Calculated properties

| Formula | Symmetry | Case | Theory | Remark | Result |
|---|---|---|---|---|---|
| α-Ga2O3 (R-3c) with Ge on 3.12% of the Ga sites (1.3×10²¹ cm⁻³) | - | periodic array of neutral dopants, at the undoped r2SCAN lattice, no spin-orbit coupling | TASK on r2SCAN geometries | not checked against measurements | penetration of the Fermi level into the conduction band of the impurity-free host with as many electrons in a uniform positive background 1.214 eV |
| Si2Cl6 on Co/Si-terminated CoSi(100) with 6.8 preadsorbed Cl atoms/nm² | - | slab area 1.17 × 10⁻¹⁴ cm² per cell | optB88-vdW//rev-vdW-DF2 | the same calculation in rev-vdW-DF2 missed its lab check on clean surfaces; an adsorbed state may be short-lived; it binds differently on the clean surface | ΔΔE_ads vs. clean surface (positive = weaker binding) 1.10 eV |
| Ni in fcc Rh (at the Σ5 (001) twist GB) | - | substitutional (Rh replaced), solute loading 2.77 atoms per nm² | DFT (r2SCAN) | - | shortest Ni-Rh contact 2.62 Å; net atomic charge of the Ni solute from Bader analysis 0.23 e; additional expansion perpendicular to the boundary plane vs. the clean boundary -0.06 Å |
| V_O in amorphous In-Ga-Zn-O (In:Ga:Zn = 3:2:1 at. ratio) | - | mean over 5 sites with 2 In + 1 Ga + 1 Zn around the O site, Fermi level at the conduction band minimum, against ½O2 | hybrid DFT (HSE06) | a learned potential made the glass; not checked against measurements | E_form, charge state +2 2.96 eV |
| reaction AlH(dmap)* → Al(dmap)* + H* on Al-terminated Ni2Al3(10-11) | - | dmap: 1-dimethylamino-2-propoxide | rev-vdW-DF2 | - | Al-H bond length in the transition state (breaking bond) 2.91 Å; absolute value of the transition-state imaginary frequency, frozen slab 449 cm-1; Q_ads^TS (Bader, net) -1.34 e; zero-point vibrational energy correction to the forward reaction barrier -0.07 eV |
| (Nd, Al) co-substituted perovskite SrTiO3 (1 Nd on Sr sites and 1 Al on Ti sites per 8 formula units) | - | single quasirandom supercell, lattice fixed at its zero-stress parameters, P1 symmetry, a ≤ b ≤ c in pseudocubic notation, single-domain state at 0 K | DFT-LDA | the same calculation in r2SCAN+rVV10 missed its lab check; the cell is polar, so this may be a frozen ferroelectric's response; omits the quantum motion that keeps real SrTiO3 non-polar | mean zero-frequency dielectric permittivity ε(0) 150; static dielectric constant along a 151; static dielectric tensor component ε_bb 148; c-axis static dielectric constant 151 |
| substitutional hydrogen on an oxygen site, H_O, in amorphous indium tungsten zinc oxide (In:W:Zn = 3:1:2) | - | averaged over sites, E_F = CBM, ½O2 and ½H2 references | hybrid DFT (HSE06) | a learned potential made the glass; not checked against measurements; single trapped electrons weren't searched, and may be lower in hybrids | E_form, charge state +1 3.37 eV |
| the aqueous equilibrium [Ce(C2O4)(H2O)6]²⁺ ⇌ [Ce(C2O4)(OH)(H2O)5]⁺ + H⁺ | - | ligand, in any protonation state: oxalate | PBE0-D3(BJ)/SMD//B3LYP-D4 with 12 explicit outer waters | the same calculation in ωB97M-V/SMD missed its lab check; the method's mean absolute error on like measurements is 2.2 log units | acid dissociation constant (pKa) at 25 °C 5.2 |
| beta-Si3N4 (0001) (clean surface) | - | surface N atom (bonded to H and 2 Si; 0.3 Å below the adsorbate-free surface's top heavy atom) beside reacted SiH(NMe2)3 (split into C6H18N3Si (on N and Si) and H (on N)), θ = 0.67 nm⁻² | r2SCAN on r2SCAN+rVV10 geometries | the surface is metastable, as it has a lower form; other products may be lower | ground-state Bader charge of N -1.96 e; q_Bader(N) with the core hole (hole charge included) -1.54 e |
| Janus monolayer of SnS-type Si2SeTe with the SiSe half above and the SiTe half below | - | concerted switching of the whole cell at fixed lattice vectors, s the path length through all atomic coordinates | r2SCAN+rVV10 | not checked against measurements | metal polar displacement (armchair, s = 1.14 Å) -0.34 Å; metal polar displacement (armchair, s = 1.29 Å) -0.43 Å; metal polar displacement (armchair, s = 1.47 Å) -0.50 Å |
| Hf2Si2O5N2 in the amorphous state | - | reaction Si-N + H2 → Si-H + H-N of one molecule with one Si-N bond, one site picked for a low product, d(Si–N) = 1.78 Å, CN(attacked Si) = 3 O + 1 N, CN(leaving N) = 3 Si, ∠Si–N–Si = 116° and 120° to this bond | r2SCAN on r2SCAN+rVV10 geometries | not checked against measurements; a learned potential made the glass; the search is unsure in glasses with a metal | reactant complex energy with respect to the isolated molecule and the empty glass 0.46 eV |
| third transition state in the aqueous cleavage of the Si-O bond of Si(OH)2F-OH by H3PO4 with H3O⁺ | - | 3 further explicit waters, etchant at 1 mol/L, its parts already together, associative path; at this point: Si-O breaks | ωB97M-V/SMD//B3LYP-D4 | - | WBI of the Si–O bond to the leaving group 0.20; IAO-derived charge of the silicon center 1.98 e; net atomic charge of the leaving O from IAO population analysis -0.73 e |
| reaction Ni(iPr-dad)2* → Ni(iPr-dad)* + iPr-dad* on Al/Ni-terminated NiAl(110) precovered with 1.8 CH3CH(CH2)CH3 per nm² | - | 1.64 nm² cell, iPr-dad: 1,4-diisopropyl-1,4-diazabutadiene | optB88-vdW//rev-vdW-DF2 | the same calculation in rev-vdW-DF2 missed its lab check on clean surfaces' barriers; any barrier to entering the layer is left out; DFT didn't follow the whole path | E_TS − E(gas-phase reactant) -0.73 eV |
| interstitial O near the interface of amorphous HfO2 on amorphous InGaZnO4 | - | 4.5 Å into the amorphous InGaZnO4 from interface 2, bonded to 2 O at charge +2, bonded to 1 In + 2 Zn at charge -2, Fermi level at the VBM of amorphous InGaZnO4, against O2 molecules | hybrid DFT (HSE06) | one site in one model; the defect moves or rebonds away from this site; not converged with the cell's size; its depth differs with its charge; not checked against measurements | E_form(q = -2) 4.96 eV |
| gaseous butylamine (BuNH2) | - | C atom (bonded to 2 H and 2 C; C-C 1.52 to 1.53 Å), gas phase, single molecule | all-electron r2SCAN ΔSCF on r2SCAN+rVV10 geometries | - | C 1s chemical shift referenced to the carbon atom bonded to 4 H in the free CH4 molecule -0.46 eV |
| a-InZnO (In:Zn = 1:1) | - | O atom (of a hydroxyl; neighbours Zn at 2.06 Å (which has 5 O), Zn at 2.14 Å (6 O), In at 2.18 Å (6 O); H at 0.972 Å; 0.97 Å from the defect) at interstitial H (charge +1; as a hydroxyl; nearest metals Zn at 2.5 Å, Zn at 2.5 Å, Zn at 2.5 Å, In at 2.7 Å and In at 2.8 Å) | r2SCAN with half a core hole | such values missed their lab check; a learned potential made the glass; includes a lasting rearrangement of the glass | O K-edge absorption onset shift relative to the same atom without the defect 1.85 eV; defect-induced shift of the same atom's O K-edge absorption centroid 1.26 eV |
| a-InGaZnO (In:Ga:Zn = 1:2:1) | - | O atom (bonded to 2 Ga and 1 Zn; 3.42 Å from the defect) at an O vacancy holding one H (charge +1; as H on metal; the missing O was bonded to 2 In and 1 Ga; nearest metals Ga at 1.9 Å, In at 2.3 Å, In at 2.3 Å, Zn at 3.0 Å and In at 3.7 Å) | HSE06 on r2SCAN geometries | such values missed their lab check; a learned potential made the glass | C_Q(¹⁷O) 4.95 MHz |
| amorphous In-Ga oxide (In:Ga = 1:5) | - | Ga atom (neighbours O at 1.86, 1.89 and 1.93 Å; H at 1.53 Å; nearest metal Ga at 3.12 Å; 1.53 Å from the defect) at interstitial H (charge -1; as H on metal; nearest metals Ga at 1.5 Å, Ga at 2.7 Å, Ga at 2.8 Å, Ga at 2.9 Å and Ga at 3.1 Å) | LAK on r2SCAN geometries | such values missed their lab check; a learned potential made the glass; usually not the lowest form at this charge | C_Q(⁷¹Ga) -29.1 MHz; electric field gradient asymmetry parameter 0.33 |
| C | Fd-3m | sulfur on a lattice site (SC), spin state with total moment 0 μB for defect charge +2 and 1 μB for defect charge +1 | HISS | such values missed their lab check | emission bandwidth at 0 K for electron capture by a center of charge +2 0.37 eV; spectral width of the emission at T = 0 K (h⁺ capture, initial q = +1) 0.49 eV |
| first intermediate formed when OH⁻ cleaves the Si-N bond of SiF3-NHSiH3 (a silicon nitride model cluster) in water | - | 2 further explicit waters, etchant at 1 mol/L, associative path; at this point: adduct | ωB97M-V/SMD//B3LYP-D4 | - | WBI of the Si–N bond to the leaving group 0.73; IAO-derived charge of the silicon center 1.96 e; net atomic charge of the leaving N from IAO population analysis -1.19 e; Wiberg bond index of the newly formed Si–O bond 0.68 |
| anatase TiO2 | I4_1/amd | substitutional nickel on the titanium site (NiTi), spin state with total moment 1 μB for defect charge +1 and 0 μB for defect charge 0 | HISS | the same atoms are lower as another defect; a lower electronic state was found; the host also self-traps holes; such barriers missed their lab check, and real ones can be far lower | classical thermal barrier for hole capture from the 1D configuration-coordinate model, starting charge state 0 0.00 eV; Marcus barrier for hole capture in charge state 0 0.00 eV |
| H adsorbed on clean Mo(100), coverage 7.6 nm⁻² | - | reaction H(g) → H(surface), periodic surface cell, 0.79 nm² in area | r2SCAN+rVV10 | this method missed its lab check; r2SCAN+rVV10's magnetism here may be an artefact | integral reaction energy at this coverage, averaged from zero coverage -3.05 eV |
| baddeleyite-type HfO2 | - | iron in an interstitial position (Fe_i), ground-state structure at each charge state q | DD-r2SCAN | the supercell may bias an open shell's anisotropy; not checked against measurements | ∂E^f/∂ε_biax, (001) plane, tensile ε > 0, q = +2, E_F = VBM -118 meV/%; strain coefficient of the formation energy for uniaxial stress along [100], tension positive, charge state q = +2, E_F = VBM 18 meV/% |
| gaseous ZnH(OMe) | - | name: hydrido(methoxo)zinc | binary-encounter-Bethe (BEB) theory on G0W0 levels//ωB97X-D3(BJ) | this method missed its lab check | maximum total electron ionization cross section σ_max 8.28 Å² |